Formula	Functional	Vertical offset of Zr above the highest atoms of the clean substrate [angstrom]	Zr offset from the lattice site [angstrom]	Shortest Zr–Mo distance [angstrom]	Atoms-in-molecules (AIM) charge of zirconium [e]	Δr_max (host atoms) [angstrom]
substitutional Zr atom in the topmost atomic layer of the stepped Mo(321) surface	rev-vdW-DF2	0.31	0.32	2.77	0.80	0.05